{"compound": "P2RhSi2", "space_group": "C2/c", "method": "r²SCAN", "magnetic moment per atom [μB/atom]": 0.00}